First-principles data

According to r2SCAN, GeTe [R3m] (polar rhombohedral phase, tension in the [10-11] direction, other stresses zero) (remark: on a k-mesh that may miss the band edges) has a calculated band-gap energy at 0% tensile elongation of 0.59 eV, a calculated band-gap energy at 1% tensile elongation of 0.58 eV, a calculated band-gap energy at 2.5% tensile elongation of 0.55 eV, a calculated band-gap energy at 5% tensile elongation of 0.51 eV, a calculated band-gap energy at 7.5% tensile elongation of 0.49 eV and a calculated band-gap energy at 10% tensile elongation of 0.48 eV.

At the HSE06 on r2SCAN geometries level, GaSb [F-43m] (in tension along [211], other stresses relaxed) (remark: on a coarse k-mesh that may miss the band edges) shows an Eg at the highest stress reached with r2SCAN of 0.00 eV.

According to HSE06 on r2SCAN geometries, an ordered alloy with B on 1 of 16 Ge sites in Ge [Fd-3m] (F-43m Ge15B cell, zero net charge, (111)[11-2] shear deformation with all other strains free to relax) (remark: on a coarse k-mesh that may miss the band edges) has an E_LUMO − E_HOMO at the r²SCAN σ_max (0 in case of carrier doping by the impurity) of 0.00 eV.